Calculated properties

| formula | space group | case | functional | result |
|---|---|---|---|---|
| monoclinic Li3PaS4 | P2/c | protactinium-site thorium (Th_Pa) | the study of a defect (r2SCAN, against HSE06's band edges, with one trapped carrier's self-interaction removed) | defect's formation energy in mid-gap, under the growth that favours it 0.53 eV |
| CdZnSi2As4 | I-4 | Ga on Si's site | the study of a defect (r2SCAN, against HSE06's band edges) | defect's formation energy in mid-gap, under the growth that favours it -0.07 eV; defect's formation energy in mid-gap on its cheapest site, under the growth that favours it -0.07 eV |
| cubic In4SnSe4 | Pa-3 | lithium at an interstitial site (Li_i) | the study of a defect (r2SCAN, against HSE06's band edges) | defect's formation energy in mid-gap, under the growth that favours it -0.22 eV; interstitial's formation energy in mid-gap, from its element -1.68 eV |
| La2Ti2O7 | P21 | Ta on Ti's site | the study of a defect (r2SCAN, against HSE06's band edges, with one trapped carrier's self-interaction removed) | defect's formation energy in mid-gap, under the growth that favours it -1.61 eV |
| trigonal ordered Ge0.75Si0.25O2 | P3_221 | iron at an interstitial site (Fe_i) | the study of a defect (r2SCAN, against HSE06's band edges) | defect's formation energy in mid-gap, under the growth that favours it 0.92 eV; interstitial's formation energy in mid-gap, from its element 0.73 eV |
| hexagonal WSe2 | P6_3/mmc | hydrogen at an interstitial site (H_i) | the study of a defect (r2SCAN+rVV10, against HSE06's band edges) | defect's formation energy in mid-gap, under the growth that favours it 1.69 eV |
| Ga7AlO12 | P-1 | interstitial Fe | the study of a defect (r2SCAN, against HSE06's band edges) | defect's formation energy in mid-gap, under the growth that favours it 1.89 eV; interstitial's formation energy in mid-gap, from its element 1.89 eV |
| tetragonal Cd2SnSiAs4 | I-4 | cadmium-site silver (Ag_Cd) | the study of a defect (r2SCAN+rVV10, against HSE06's band edges) | defect's formation energy in mid-gap, under the growth that favours it 0.61 eV |